Computed values

Formula & Method & Ir-C bond length in the transition state (breaking bond) [Å] & Absolute value of the transition-state imaginary frequency, frozen slab [cm^-1] & Q_ads^TS (Bader, net) [e] & ΔE_ZPE‡ for the forward reaction [eV] \\
\hline
decomposition of adsorbed Ir(CH2CHCH2)(CO)2 to adsorbed Ir(CO)2 and adsorbed CH2CHCH2 on the Ir(111) surface & rev-vdW-DF2 & 2.38 & 199 & -0.20 & -0.09 \\